Q: What does r2SCAN give for tetragonal InPd₂Ti₂ in P4₂/mnm?
A: The ρλ figure of merit along the worst transport axis is 30.2 ×10⁻¹⁶ Ω m².

Q: What does r2SCAN give for tetragonal BiNbTi₂ in P4/mmm?
A: The ρλ figure of merit along the worst transport axis is 17.1 ×10⁻¹⁶ Ω m².

Task: estimate the r2SCAN result for monoclinic Pt₂IrLa₆N in P2₁/c.
Answer: ρλ figure of merit along the worst transport axis 44.0 ×10⁻¹⁶ Ω m²

Q: What does r2SCAN give for Zr6C5O in C2/m?
A: The ρλ figure of merit along the worst transport axis is 18.1 ×10⁻¹⁶ Ω m².

Q: What does r2SCAN give for Mg4In2Ga in Immm?
A: The ρλ figure of merit along the worst transport axis is 38.9 ×10⁻¹⁶ Ω m².

Q: What does r2SCAN give for rhombohedral MnNiSe₃ in R-3?
A: The ρλ figure of merit along the worst transport axis is 131 ×10⁻¹⁶ Ω m² and the spin polarization of the current is 83 %.

Task: estimate the r2SCAN result for tetragonal GaAu₄Mg₃ in P4/mmm.
Answer: ρλ figure of merit along the worst transport axis 11.9 ×10⁻¹⁶ Ω m²

Task: estimate the r2SCAN result for orthorhombic Cu₂PdSr in Pmmn.
Answer: ρλ figure of merit along the worst transport axis 33.9 ×10⁻¹⁶ Ω m²